DFT results

Compound	Space group	Functional	Remark	Result	observed
CuAu2Zn	I-4m2	DFT (LDA)	-	density of states within about 0.2 eV of the Fermi level 0.303 states/eV per atom; mean Fermi velocity 11.01 10⁵ m/s	-
Ba3SrZn2Bi2Sb2	Pm	DFT-HSE06	-	volume 36.4 Å³ per atom	-
GaInTe2	P3m1	DFT-r2SCAN	-	computed smallest direct gap 0.615 eV	-
Cd5SSe2Te2	R3m	PET-MAD-S 1.6 (machine-learned potential)	without LO-TO splitting	top optical phonon 208 cm⁻¹	-
AlAsPTl	R3m	N12-SX	-	computed band gap 0.98 eV	-
BaGeSrTe5	P1	optB88-vdW	doubtful: it includes the strain energy of another functional's geometry	energy of mixing from Ba2GeTe5 and Sr2GeTe5 in the Cm structure 3.781 meV/atom	-
In3Rh2Sn	Fmm2	PBEsol+DMFT	-	largest lasting moment of a d shell in the paramagnet 0.048 μB; largest instantaneous moment of a d shell 1.143 μB; mass enhancement of the quasiparticles 1.054	-
chalcopyrite AlCuS2	I-42d	HSE06+BSE	-	refractive index at 589 nm with excitons 2.577	refractive index 2.4 (chalcopyrite)